DFT results

- ordered Sn0.5Ge0.5O2 (space group I41/amd, no. 141): hybrid DFT (HSE06) calculated min. direct gap 3.118 eV
- B1 NaCl: DFT (r2SCAN) calculated min. direct gap 6.059 eV [measured: band gap = 8.8 eV (single crystal, approximate, from Wannier-Mott exciton series limit)]